Compound & Case & Functional & Remark & Ground-state partial charge on O from Bader analysis [e] & Q_Bader of O (final state, incl. core-hole charge) [e] \\
\hline
clean (1̄11)-oriented monoclinic HfO₂ surface & surface O atom (bonded to 3 Hf, and to Zr of the adsorbate; 0.5 Å below the adsorbate-free surface's top heavy atom; one of 2 alike) beside the adsorbed product of the step Zr(NMe2)4 → Zr(NMe2)3* + NMe2*, surface coverage 0.76 nm⁻² & r2SCAN on r2SCAN+rVV10 geometries & the product may have lower forms & -1.37 & -0.84 \\